Crystal & Symmetry & Functional & Spontaneous polarization [μC/cm²] \\
\hline
NaLiGeO$_{3}$ & No. 5 & r²SCAN, at 0 K, by one route & 63.5 \\
Be$_{4}$OF$_{6}$ & No. 186 & r²SCAN+rVV10, at 0 K, by one route & 64.1 \\
NaYTc2O6 & Pmc21 & r²SCAN, at 0 K, by one route & 17.6 \\